Crystal, System, Functional, Remark, (+4/+3) charge-transition level measured from the valence-band top of bixbyite In2O3 [eV]
N substituting for O close to the interface between amorphous Al2O3 and bixbyite In2O3(001), depth into In2O3 (bixbyite) from interface 1: 7.2 Å, r2SCAN meta-GGA, one site in one model; a metastable level in HSE06; the defect moves or rebonds away from this site; includes a wider rearrangement of the stack; an unsure charge correction; the same calculation in HSE06 missed its lab check, 0.78